Calculated properties

r2SCAN predicts that Ba2Sr2AsSbI2 [P2/m] (remark: without LO-TO splitting) has an ω_max(Γ) of 142 cm^-1.

r2SCAN gives Cu6AlGa [P-6m2] a theoretical density of 8.198 g cm⁻³, an average nearest-neighbor distance of 2.565 Å, an a-axis lattice constant of 5.166 Å, a cell length c of 4.189 Å and a mean Al-site bond distance (CN = 12) of 2.579 Å.

r2SCAN+D3(BJ) gives ZrPtS3Te [P3m1] (+1% biaxial strain in the (0001) plane) an energy relative to the unstrained structure of 2.250 meV/atom and a mean in-plane stress σ_∥ (positive = tensile) of 1.571 GPa.

optB88-vdW predicts that Sr2ScNbO6 [Fm-3m] has a volume per atom of 13 Å³/atom.

PBEsol predicts that KAgZnS2 [P2/c] (remark: doubtful: it relaxed to a cell whose proportions differ from the given one's by over 8%) has a polycrystalline shear wave velocity of 1.161 km/s and a Debye temperature from elastic constants of 136.4 K.

SG4 predicts that ZrPtSi2 [R-3m] has a calculated band-gap energy of 0.0 eV.

PBEsol predicts that Ga7AlAs7P [R3m] (remark: without LO-TO splitting) has an ω_max(Γ) of 375 cm^-1.

LDA predicts that Ti4C [I4_1/amd] (on the lattice of V4C) has a density of electronic states g(E) within roughly 0.2 eV on either side of the Fermi level of 0.981 states/eV per atom.